Computed values

formula	space group	case	functional	result
Ta₂C	P3̄m1	Ag_Ta	DFT (r2SCAN)	Ag magnetic moment 0.0 μB; Ω_rel 1.3 Å^3; minimum Ag-C distance 2.46 Å; minimum Ag-Ta distance 2.85 Å
Zr	P6₃/mmc	Ag_Zr	DFT (r2SCAN)	Ag magnetic moment 0.0 μB; Ω_rel -7.8 Å^3; minimum Ag-Zr distance 3.15 Å